O-site Se in baddeleyite-type HfO₂ (on O bonded to 4 Hf at 2.20 Å on average, magnetization 0 μB per cell at charge +6 and 1 μB per cell at charge +5, not the lowest-energy form at charge +6) was studied in DD-r2SCAN (remark: it has rearranged away from the named sites; a lower electronic state was found; one charge is never the lowest (negative U); an unsure charge correction; other motions may carry the capture; the carrier changes its orbital on the way; one vibration describes it poorly; such barriers missed their lab check, and real ones can be far lower), where its Marcus capture barrier (electron capture at charge +6) equals 0.91 eV. Substitutional Au adjacent to F in an interstitial position in diamond cubic Si (Fd3̄m, no. 227) (total spin moment of 1 μB in the +1 charge state and 2 μB in the 0 charge state) was studied in DD-r2SCAN (remark: it has rearranged away from the named sites; the spin is unsure; such barriers missed their lab check, and real ones can be far lower), where its Marcus capture barrier (electron capture at charge +1) equals 1.27 eV and its Marcus capture barrier (hole capture at charge 0) equals 0.15 eV.